First-principles data

hybrid DFT (HSE06) predicts that monoclinic La$_3$SbBiAs (C2/c) has a calculated band gap of 0.00 eV. hybrid DFT (HSE06) gives orthorhombic Al$_4$NAs$_3$ (Amm2) (remark: without LO-TO splitting) a highest zone-center phonon of 561 cm⁻¹. r2SCAN+D4 gives tetragonal GaZn$_2$LiS$_4$ (I$\bar{4}$2m) (under 5 GPa) a calculated smallest direct gap of 3.493 eV. DFT (PBEsol) gives tetragonal NbWTa$_4$ (P4/mmm) a lowest optical phonon at the zone centre (negative if imaginary) of 49.18 cm⁻¹, a resistivity from phonons at 300 K (in the basal plane) of 11.60 μΩ cm, a resistivity from phonons at 300 K (along c) of 20.72 μΩ cm, an electron-phonon coupling constant λ of 0.710 and an electrons' mean free path at 300 K of 4.645 nm. hybrid DFT (HSE06) predicts that Sn2Si3Ge5 (R3m) has a calculated smallest direct gap of 0.291 eV. PET-MAD-S 1.6 (machine-learned potential) gives rhombohedral Sc$_4$Ba$_3$O$_9$ (R$\bar{3}$) ((11$\bar{2}$0) biaxial strain, ε = +4.5%) a volume of 15.3 Å³ per atom. DFT-LDA predicts that CrB-type NiB (shear strain of +3% between the [010] and [100] directions) has a calculated band gap of 0.00 eV. Experiment gives unstrained NiB (Cmcm) a band gap of 0 eV (metallic, no gap). AM05 gives rhombohedral Pb$_4$SnGe$_5$ (R3m) (remark: doubtful: it includes the strain energy of another functional's geometry) a formation energy of 0.24 eV per atom. DFT (r2SCAN) gives hexagonal CuTi$_3$N$_2$ (P6$_3$/mmc) (at the lattice parameters of Ti$_3$ZnN$_2$) a mean distance to the nearest neighbour of 2.195 Å and a mean distance from the Cu site to its 12 nearest neighbours of 2.887 Å. DFT (r2SCAN) gives tetragonal Ga$_4$P$_2$AsSb (P$\bar{4}$m2) an electron effective mass of 0.09 electron masses. hybrid DFT (HSE06) gives rhombohedral Al$_2$AsSb (R3m) a calculated smallest direct gap of 1.147 eV. PET-MAD-S 1.6 (machine-learned potential) predicts that orthorhombic Sn$_5$Ge$_4$Si (Imm2) (shear strain of +1.5% between the [001] and [100] directions) has a lowest optical phonon at the zone centre (negative if imaginary) of 38.61 cm⁻¹. PET-MAD-S 1.6 (machine-learned potential) predicts that NiAs-type PdTe ((10$\bar{1}$0) biaxial strain, ε = +1.2%) has a lowest optical phonon at the zone centre (negative if imaginary) of 58.39 cm⁻¹. DFT-LDA predicts that monoclinic InHf (P2$_1$/m) has a density of states within about 0.2 eV of the Fermi level of 0.828 states/eV per atom and a mean Fermi velocity of 3.968 10⁵ m/s. hybrid DFT (HSE06) gives LiCaRuGa3 (R3m) a calculated band gap of 0.00 eV. DFT (r2SCAN) predicts that Cd2HgZn3S6 (P3m1) (+2% biaxial strain in the (10-10) plane) has a lowest optical phonon at the zone centre (negative if imaginary) of 23.93 cm⁻¹.